Computed values

BEEF-vdW (Quantum ESPRESSO) predicts that oxygen chemisorbed on a one-atom-thick ruthenium overlayer on the (111) face of iridium has an adsorption energy of atomic oxygen at 1/4 monolayer coverage of -2.72 eV, a differential O adsorption energy from 1/4 to 1/2 ML of -2.15 eV, a ΔΦ at 1/4 ML of 0.24 eV and an out-of-plane O vibration frequency at 1/4 monolayer of 467 cm-1.
PET-MAD (a learned potential) predicts that oxygen chemisorbed on a one-atom-thick nickel overlayer on the (0001) face of beryllium has an adsorption energy of atomic oxygen at 1/4 monolayer coverage of -2.68 eV, a differential O adsorption energy from 1/4 to 1/2 ML of -1.20 eV, a differential O adsorption energy from 1/2 to 1 ML of 0.73 eV and an out-of-plane O vibration frequency at 1/4 monolayer of 601 cm-1.
PET-MAD (a learned potential) gives O* on the Ir monolayer of Ir/Cd/W(110) an adsorption energy of atomic oxygen at 1/4 monolayer coverage of -4.11 eV, a differential O adsorption energy from 1/4 to 1/2 ML of -2.86 eV, a differential O adsorption energy from 1/2 to 1 ML of -1.55 eV and an out-of-plane O vibration frequency at 1/4 monolayer of 450 cm-1.
PET-MAD (a learned potential) gives O/Re(1 ML)/Mo(110) (ε = -3%) an adsorption energy of atomic oxygen at 1/4 monolayer coverage of -3.95 eV, a differential O adsorption energy from 1/4 to 1/2 ML of -4.02 eV, a differential O adsorption energy from 1/2 to 1 ML of -3.41 eV and an out-of-plane O vibration frequency at 1/4 monolayer of 506 cm-1.
the mean of r²SCAN and BEEF-vdW gives oxygen on Tc(0001) at -1.8% strain an adsorption energy of atomic oxygen at 1/4 monolayer coverage of -3.49 eV, a differential O adsorption energy from 1/4 to 1/2 ML of -3.23 eV, a differential O adsorption energy from 1/2 to 1 ML of -2.69 eV, a ΔΦ at 1/4 ML of 0.38 eV, an out-of-plane O vibration frequency at 1/4 monolayer of 527 cm-1 and a ΔE_swap of the top two layers with O adsorbed of 0.00 eV/atom.
PET-MAD (a learned potential) gives O adsorbed on an Al/Pt/Al(111) sandwich structure strained by +5% an adsorption energy of atomic oxygen at 1/4 monolayer coverage of -5.49 eV, a differential O adsorption energy from 1/4 to 1/2 ML of -5.89 eV, a differential O adsorption energy from 1/2 to 1 ML of -7.01 eV and an out-of-plane O vibration frequency at 1/4 monolayer of 347 cm-1.
PET-MAD (a learned potential) predicts that O adsorbed on an Al/Zr/Al(111) sandwich structure strained by +10.5% has an adsorption energy of atomic oxygen at 1/4 monolayer coverage of -5.62 eV, a differential O adsorption energy from 1/4 to 1/2 ML of -5.81 eV, a differential O adsorption energy from 1/2 to 1 ML of -6.27 eV and an out-of-plane O vibration frequency at 1/4 monolayer of 267 cm-1.
PET-MAD (a learned potential) predicts that oxygen on Nb(110) at -4% strain has an adsorption energy of atomic oxygen at 1/4 monolayer coverage of -5.72 eV, a differential O adsorption energy from 1/4 to 1/2 ML of -5.29 eV, a differential O adsorption energy from 1/2 to 1 ML of -4.75 eV and an out-of-plane O vibration frequency at 1/4 monolayer of 492 cm-1.
PET-MAD (a learned potential) gives chemisorbed O on 1 ML of Pt on Os-covered Ru(0001) strained by +5.5% an adsorption energy of atomic oxygen at 1/4 monolayer coverage of -1.91 eV, a differential O adsorption energy from 1/4 to 1/2 ML of -1.39 eV, a differential O adsorption energy from 1/2 to 1 ML of -0.474 eV and an out-of-plane O vibration frequency at 1/4 monolayer of 387 cm-1.
the mean of r²SCAN and BEEF-vdW predicts that an oxygen adlayer on an Al(111) slab strained by -4.5% has an adsorption energy of atomic oxygen at 1/4 monolayer coverage of -4.37 eV, a differential O adsorption energy from 1/4 to 1/2 ML of -4.37 eV, a differential O adsorption energy from 1/2 to 1 ML of -4.63 eV, a ΔΦ at 1/4 ML of 0.04 eV, an out-of-plane O vibration frequency at 1/4 monolayer of 428 cm-1 and a ΔE_swap of the top two layers with O adsorbed of 0.00 eV/atom.
BEEF-vdW (Quantum ESPRESSO) predicts that oxygen on Co(0001) at +3% strain has an adsorption energy of atomic oxygen at 1/4 monolayer coverage of -2.73 eV, a differential O adsorption energy from 1/4 to 1/2 ML of -1.97 eV, a differential O adsorption energy from 1/2 to 1 ML of -1.15 eV and an out-of-plane O vibration frequency at 1/4 monolayer of 446 cm-1.
the mean of r²SCAN and BEEF-vdW predicts that an oxygen adlayer on a V(110) slab strained by -3% has an adsorption energy of atomic oxygen at 1/4 monolayer coverage of -5.04 eV, a differential O adsorption energy from 1/4 to 1/2 ML of -4.29 eV, a differential O adsorption energy from 1/2 to 1 ML of -3.18 eV, a ΔΦ at 1/4 ML of -0.25 eV, an out-of-plane O vibration frequency at 1/4 monolayer of 510 cm-1 and a ΔE_swap of the top two layers with O adsorbed of 0.00 eV/atom.
PET-MAD (a learned potential) predicts that an oxygen adlayer on a Pt(111) slab strained by -1.5% has an adsorption energy of atomic oxygen at 1/4 monolayer coverage of -1.99 eV, a differential O adsorption energy from 1/4 to 1/2 ML of -1.21 eV, a differential O adsorption energy from 1/2 to 1 ML of 0.0665 eV and an out-of-plane O vibration frequency at 1/4 monolayer of 469 cm-1.
r²SCAN (VASP) gives oxygen on a monolayer of V on Ru(0001) at -3% strain an adsorption energy of atomic oxygen at 1/4 monolayer coverage of -5.98 eV, a differential O adsorption energy from 1/4 to 1/2 ML of -4.93 eV, a differential O adsorption energy from 1/2 to 1 ML of -3.80 eV and an out-of-plane O vibration frequency at 1/4 monolayer of 531 cm-1.
r²SCAN (our DFT code) predicts that O adsorbed on a Pt/Cu/Pt(111) sandwich structure strained by -0.5% has an adsorption energy of atomic oxygen at 1/4 monolayer coverage of -1.14 eV and a differential O adsorption energy from 1/4 to 1/2 ML of -0.354 eV.
r²SCAN (VASP) predicts that oxygen on a monolayer of V on Fe(110) at -0.8% strain has an adsorption energy of atomic oxygen at 1/4 monolayer coverage of -5.27 eV, a differential O adsorption energy from 1/4 to 1/2 ML of -4.18 eV and a differential O adsorption energy from 1/2 to 1 ML of -3.09 eV.
PET-MAD (a learned potential) gives O/Al(1 ML)/V(110) (ε = -0.5%) an adsorption energy of atomic oxygen at 1/4 monolayer coverage of -4.89 eV, a differential O adsorption energy from 1/4 to 1/2 ML of -4.94 eV, a differential O adsorption energy from 1/2 to 1 ML of -5.60 eV and an out-of-plane O vibration frequency at 1/4 monolayer of 407 cm-1.
r²SCAN (VASP, four layers) predicts that oxygen chemisorbed on a one-atom-thick platinum overlayer on the (111) face of palladium has an adsorption energy of atomic oxygen at 1/4 monolayer coverage of -1.25 eV, a differential O adsorption energy from 1/4 to 1/2 ML of -0.495 eV, a differential O adsorption energy from 1/2 to 1 ML of 0.711 eV, a ΔΦ at 1/4 ML of 0.08 eV and an out-of-plane O vibration frequency at 1/4 monolayer of 487 cm-1.
PET-MAD (a learned potential) gives O/Re(1 ML)/Ru(0001) (ε = -1%) an adsorption energy of atomic oxygen at 1/4 monolayer coverage of -4.09 eV, a differential O adsorption energy from 1/4 to 1/2 ML of -4.22 eV, a differential O adsorption energy from 1/2 to 1 ML of -3.69 eV and an out-of-plane O vibration frequency at 1/4 monolayer of 536 cm-1.
BEEF-vdW (VASP, free layers: 2, k points: 12, layers: 4) gives an oxygen adlayer on a Fe(110) slab strained by +10.8% an adsorption energy of atomic oxygen at 1/4 monolayer coverage of -3.36 eV and an out-of-plane O vibration frequency at 1/4 monolayer of 410 cm-1.
PET-MAD (a learned potential) gives an oxygen adlayer on a Ni(111) slab strained by +2% an adsorption energy of atomic oxygen at 1/4 monolayer coverage of -3.68 eV, a differential O adsorption energy from 1/4 to 1/2 ML of -2.82 eV, a differential O adsorption energy from 1/2 to 1 ML of -1.15 eV and an out-of-plane O vibration frequency at 1/4 monolayer of 520 cm-1.
r²SCAN (our DFT code) predicts that oxygen on a monolayer of Ni on Zn on Ni(111) at +2% strain has an adsorption energy of atomic oxygen at 1/4 monolayer coverage of -2.66 eV, a differential O adsorption energy from 1/4 to 1/2 ML of -1.81 eV, a differential O adsorption energy from 1/2 to 1 ML of -0.167 eV and an out-of-plane O vibration frequency at 1/4 monolayer of 506 cm-1.
PET-MAD (a learned potential) gives O/Ti(1 ML)/Hf(0001) (ε = +1.5%) an adsorption energy of atomic oxygen at 1/4 monolayer coverage of -7.44 eV, a differential O adsorption energy from 1/4 to 1/2 ML of -7.21 eV, a differential O adsorption energy from 1/2 to 1 ML of -6.30 eV and an out-of-plane O vibration frequency at 1/4 monolayer of 466 cm-1.
r²SCAN (our DFT code) predicts that chemisorbed O on 1 ML of Re on Pt-covered Pd(111) strained by -2% has an adsorption energy of atomic oxygen at 1/4 monolayer coverage of -3.38 eV, a differential O adsorption energy from 1/4 to 1/2 ML of -3.40 eV, a differential O adsorption energy from 1/2 to 1 ML of -3.13 eV and an out-of-plane O vibration frequency at 1/4 monolayer of 537 cm-1.